- KFeSe2 (C2/c), +1.5% biaxial strain in the (001) plane, other dimensions held: HSE06 computed lowest direct bandgap 2.252 eV, highest spin magnetic moment among all atomic sites 3.634 μB [experiment: unstrained KFeSe2 (C2/c): ordered moment = 3 μB (for Fe, moment perpendicular to chain)]
- LuAlH6 (R-3m): optPBE-vdW computed lowest direct bandgap 3.023 eV
- HfS3SeTi (Pm, no. 6), using the HfZrS3Se cell parameters: HSE06+D3(BJ) computed lowest direct bandgap 1.058 eV
- S2TlYb (P63/mmc, no. 194), using the CsYbS2 cell parameters: HSE06 (remark: 4f levels left out) computed lowest direct bandgap 2.828 eV, VRH shear modulus G 17.53 GPa, isotropic Young's modulus in the Voigt–Reuss–Hill (VRH) scheme 44.07 GPa, elastic modulus C11 72.61 GPa, elastic modulus C12 18.17 GPa, elastic modulus C13 7.69 GPa
- InO4ScZn (R3m, no. 160): B3LYP computed lowest direct bandgap 3.829 eV
- AlN6Sc2Y3 (Pmm2, no. 25): PBEsol (remark: doubtful: the gap is so narrow that the bands may be crossed or inverted) computed lowest direct bandgap 0.170 eV
- NO2ScSi (Imma, no. 74), using the LuSiNO2 cell parameters: HSE06 computed lowest direct bandgap 2.734 eV
- NbO7Y3 (Cmcm, no. 63): evGW0@r²SCAN computed lowest direct bandgap 5.175 eV
- CsCN5O2 (Cc): evGW0@PBEsol computed lowest direct bandgap 7.015 eV
- LaAgTiO4 (P4/nmm), at 6 GPa: HSE06 computed lowest direct bandgap 3.707 eV
- C6H8N10O10 (P-1): HSE06+D3 computed lowest direct bandgap 3.595 eV
- AlNaSe4Ti (I-4, no. 82): r2SCAN computed lowest direct bandgap 1.869 eV
- SSeTe2Zn4 (Cm, no. 8): GW (G₀W₀@HSE06) computed lowest direct bandgap 2.323 eV
- CaGe2MgP4 (I-4, no. 82), using the CaMgSi2P4 cell parameters: DD-RSH-CAM computed lowest direct bandgap 1.412 eV
- H8N2S2Si4 (C2/c, no. 15), (100) biaxial strain, ε = -1%: HSE06 computed lowest direct bandgap 4.850 eV
- K4NiPdTe4 (C2/m): HSE06 computed lowest direct bandgap 1.938 eV
- lead(II) zirconate (R-3c, no. 167), [1-100]–[0001] shear strain: +1.5%: PBEsol computed lowest direct bandgap 2.505 eV
- O6SrTi2Yb (I-42m, no. 121), at a pressure of 4 GPa: rMS-RPBEl (remark: 4f levels left out) computed lowest direct bandgap 2.723 eV
- CdHgMgS4Zn (Pmm2, no. 25): DD-RSH-CAM computed lowest direct bandgap 2.580 eV
- carbon bisulfide (P42/mnm, no. 136), at a pressure of 1 GPa: rVV10 computed lowest direct bandgap 2.446 eV
- Al2C6Cl10N2S4 (P-1, no. 2), at a pressure of 0.5 GPa: DD-RSH-CAM computed lowest direct bandgap 2.354 eV
- double perovskite La2NiO6Pt, antiferromagnetic order between adjacent (001) planes: HSE06 computed lowest direct bandgap 3.353 eV, highest spin magnetic moment among all atomic sites 1.697 μB
- Sc2GeO4 (Fd-3m): HSE06 computed lowest direct bandgap 3.563 eV, direction-averaged hole mass m_h (harmonic mean) 1.195 m₀
- IrS2Tl (P63/mmc, no. 194), using the CsIrS2 cell parameters: HSE06 computed lowest direct bandgap 1.650 eV, direction-averaged hole mass m_h (harmonic mean) 0.643 m₀, VRH shear modulus G 23.25 GPa, isotropic Young's modulus in the Voigt–Reuss–Hill (VRH) scheme 60.71 GPa, elastic modulus C11 139.8 GPa, elastic modulus C12 34.52 GPa